Simulation summary

## ZrCo4Zn8 (space group I4/mmm)
r2SCAN meta-GGA results
ħω_p (intraband, unscreened): 3.61 eV
lowest principal unscreened plasma frequency: 2.89 eV
lowest volume plasmon energy Ep: 14.13 eV
localised surface plasmon Q factor (−ε1/ε2) for 633 nm light: 0.11
solar absorptance of an opaque sample: 41 %
T_vis of a 10 nm film: 26 %

## La3Mg7Ag4 (space group C2/m)
r2SCAN meta-GGA results
ħω_p (intraband, unscreened): 2.97 eV
lowest principal unscreened plasma frequency: 2.38 eV
lowest volume plasmon energy Ep: 10.41 eV
localised surface plasmon Q factor (−ε1/ε2) for 633 nm light: 0.90
solar absorptance of an opaque sample: 31 %
T_vis of a 10 nm film: 34 %

## Hf3Pd (space group Cmcm)
r2SCAN meta-GGA results
ħω_p (intraband, unscreened): 2.50 eV
lowest principal unscreened plasma frequency: 2.05 eV
lowest volume plasmon energy Ep: 14.89 eV
localised surface plasmon Q factor (−ε1/ε2) for 633 nm light: 0.03
solar absorptance of an opaque sample: 41 %
T_vis of a 10 nm film: 19 %

## Y₃Ru₂Si₃ (space group Cmcm)
r2SCAN meta-GGA results
ħω_p (intraband, unscreened): 2.27 eV
lowest principal unscreened plasma frequency: 1.76 eV
lowest volume plasmon energy Ep: 16.91 eV
solar absorptance of an opaque sample: 51 %
T_vis of a 10 nm film: 33 %
spectral width of the hyperbolic regime: 0.00 eV

## Sc3Rh5 (space group Cmmm)
r2SCAN meta-GGA results
ħω_p (intraband, unscreened): 4.31 eV
lowest principal unscreened plasma frequency: 3.90 eV
lowest volume plasmon energy Ep: 10.18 eV
localised surface plasmon Q factor (−ε1/ε2) for 633 nm light: 0.08
solar absorptance of an opaque sample: 39 %
T_vis of a 10 nm film: 26 %

## Ag2AlTeSe4 (space group P1)
r2SCAN+rVV10 results
ħω_p (intraband, unscreened): 1.77 eV
lowest principal unscreened plasma frequency: 1.09 eV
lowest volume plasmon energy Ep: 16.15 eV
interband absorption onset energy: 0.34 eV
solar absorptance of an opaque sample: 67 %
T_vis of a 10 nm film: 39 %

## Ca₄Au₅Ge₂ (space group P2/m)
r2SCAN meta-GGA results
ħω_p (intraband, unscreened): 3.86 eV
lowest principal unscreened plasma frequency: 3.48 eV
lowest volume plasmon energy Ep: 11.48 eV
localised surface plasmon Q factor (−ε1/ε2) for 633 nm light: 0.73
solar absorptance of an opaque sample: 41 %
T_vis of a 10 nm film: 40 %

## Co₂ZrGe (space group Fm3̄m)
r2SCAN meta-GGA results
ħω_p (intraband, unscreened): 3.16 eV
lowest volume plasmon energy Ep: 16.17 eV
solar absorptance of an opaque sample: 54 %
T_vis of a 10 nm film: 15 %
⟨ε2^inter⟩ (800–2500 nm): 8.0